Within DFT (PBEsol), Al2KO4Rb (space group I-4, no. 82) is found to have a calculated E_gap of 3.96 eV.
Within DFT (PBEsol), AlCuSSe (space group Cc, no. 9) is found to have a mh* (harmonic average over directions) of 0.450 m₀, an isotropic shear modulus μ (Hill approximation) of 32.78 GPa, a VRH-averaged elastic modulus E of 86.74 GPa, a highest Gamma-point phonon wavenumber of the calculated cell of 424.0 cm⁻¹, a Poisson's ratio (Hill) of 0.323 and a polycrystalline P-wave velocity of 5.417 km s⁻¹.
Within MS1, Ag2S2Sr (space group P-3m1, no. 164) is found to have a ΔHf of -0.91 eV per atom.
CaMgS3Sr (space group C2/c, no. 15) was studied in M08-HX, where its calculated E_gap equals 5.61 eV.
TiNiSi4 (space group R-3m) (+0.75% uniaxial strain along [11-20]) was studied in r2SCAN meta-GGA (remark: without LO-TO splitting), where its highest Γ-point phonon frequency equals 423 cm⁻¹.
MgZn3S2Se2 (space group P3m1) (on the lattice of CdZn3S2Se2) was studied in HSE06 hybrid DFT, where its calculated Eg^dir equals 2.638 eV.
Within r2SCAN meta-GGA, Ag3As2K3 (space group R-3m, no. 166) (remark: without LO-TO splitting) is found to have a highest Γ-point phonon frequency of 237 cm⁻¹.
Within DFT (PBEsol), CsErS2 (space group R-3m, no. 166) ((0001) plane strained biaxially by +1.2%) (remark: without LO-TO splitting) is found to have a highest Γ-point phonon frequency of 254 cm⁻¹.
Al3RhSc3Si2 (space group P-62m, no. 189) was studied in DFT (PBEsol), where its lowest ω_opt(Γ) (< 0 if imaginary) equals 164.1 cm⁻¹, its ρab (phonon-limited, 300 K) equals 36.94 micro-ohm cm, its phonon-limited electrical resistivity ρc at 300 K equals 41.41 micro-ohm cm, its λe-ph equals 0.258 and its average distance an electron travels between collisions at 300 K equals 8.447 nm.
Within DFT (PBEsol), MgCdHg4Te6 (space group P3m1) (+1.5% biaxial strain in the (0001) plane, other dimensions held) is found to have an E(ε) − E(0) of 4.461 meV per atom and a direction-averaged in-plane stress σip (positive for tension) of 1.341 GPa.
AuInS2 (space group R-3m, no. 166) (+1% axial strain in the [0001] direction) was studied in PET-MAD-S 1.6+D3(BJ) (machine-learned potential), where its volume equals 23.4 A^3/atom.
Within HSE06 hybrid DFT, Ag2MgSe4 (space group I41/a, no. 88) is found to have a calculated E_gap of 0.00 eV.